Simulation summary

aluminum nitride, Ag<sub>Al</sub>, charge +1, spin 3/2, about C3v symmetry, nucleus: Al with 4 N at 1.88 to 1.89 Å, 3.14 Å from the atom with the most spin, mean of 3 alike by DD-PBE0 on HSE06 geometries (remark: the isotropic part lacks core polarization) → ²⁷Al Fermi contact coupling A<sub>iso</sub> -4.40 MHz, ²⁷Al dipolar hyperfine coupling b (A<sub>∥</sub> = a<sub>iso</sub> + 2b) 0.39 MHz
corundum (alumina), Y<sub>Al</sub>–Zn<sub>Al</sub> complex, charge 0, spin 1/2, about C1 symmetry, nucleus: Al with 6 O at 1.84 to 1.98 Å, 1.87 Å from the atom with the most spin by DD-PBE0 on HSE06 geometries (remark: the isotropic part lacks core polarization) → ²⁷Al Fermi contact coupling A<sub>iso</sub> -20.3 MHz, ²⁷Al dipolar hyperfine coupling b (A<sub>∥</sub> = a<sub>iso</sub> + 2b) 1.01 MHz